Task: estimate the r2SCAN meta-GGA result for Sc3NiPt2Sn3 (P-62m).
Answer: nearest-neighbour Ni–Sn distance 2.62 angstrom, nearest-neighbour Pt–Sn distance 2.77 angstrom and nearest-neighbour Sc–Pt distance 2.88 angstrom

Task: estimate the r2SCAN meta-GGA result for NiPdZnGa (P4mm).
Answer: worst-axis ρ0λ 8.45 ×10⁻¹⁶ Ω m²

Q: What does r2SCAN meta-GGA give for AlGa2AgSr (I-4m2)?
A: The D(EF) is 0.32 per eV per atom.

Q: What does r2SCAN meta-GGA give for Sc4GaSnN (Cmcm)?
A: The ε1 at 633 nm is 1.0 and the absorptive part ε2 of the complex permittivity for 633 nm light is 15.

Task: estimate the r2SCAN meta-GGA result for Al3AgSr2 (Cm).
Answer: nearest-neighbour Ag–Al distance 2.74 angstrom, shortest Al–Al bond length 2.75 angstrom, nearest-neighbour Sr–Al distance 3.24 angstrom and nearest-neighbour Sr–Ag distance 3.27 angstrom

Task: estimate the r2SCAN meta-GGA result for Tb2CuGe6 (Amm2).
Answer: nearest-neighbour Cu–Ge distance 2.31 angstrom, shortest Ge–Ge bond length 2.46 angstrom and nearest-neighbour Tb–Ge distance 2.99 angstrom

Q: What does r2SCAN meta-GGA give for AgIn5Ga4 (P4/mmm)?
A: The reflectance at 450 nm is 90 %, the reflectance at 550 nm is 90 %, the reflectance at 633 nm is 90 % and the reflectance at 650 nm is 89 %.

Q: What does r²SCAN+rVV10 give for Pd2PTe2 (P63/mmc)?
A: The volume-normalised absorption cross-section of a small spherical particle in water over 400–700 nm is 18 μm²/μm³ and the volume-normalised absorption cross-section of a small spherical particle in water over 700–1350 nm is 3.2 μm²/μm³.